Simulation summary

| Crystal | Symmetry | Case | Theory | Result |
|---|---|---|---|---|
| ZrSSe | P3m1 | - | PBE+D3(BJ) | density ρ 4.855 g/cm^3; mean NN distance 2.607 Å; unit-cell edge length a 3.684 Å; unit cell dimension c 29.42 Å; mean distance d_avg of the 6 nearest atoms from the Zr site 2.621 Å |
| AlRuLa₂O₆ | P4/mmm | at 6 GPa | DFT-PBEsol | volumetric strain -2.654 % |